HISS+SOC run on VWGeSi₃ [Amm2, no. 38], Va_Ge⁰, 36-atom supercell finished: density of states within about 0.4 eV of the Fermi level = 0.307 states/eV per atom
r2SCAN run on La3Pd2CuIn3 [P31m], neutral Pd-on-In antisite, 27-atom cell finished: density of states within about 0.4 eV of the Fermi level = 0.578 states/eV per atom
HSE06 run on titanium palladium nitride Ti₂PdN [P6₃/mmc, no. 194], v_Ti⁰, 32-atom supercell finished: density of states within about 0.4 eV of the Fermi level = 0.542 states/eV per atom
r2SCAN+rVV10 run on La4Cu3S4O4 [Fmm2] finished: density of states within about 0.4 eV of the Fermi level = 0.416 states/eV per atom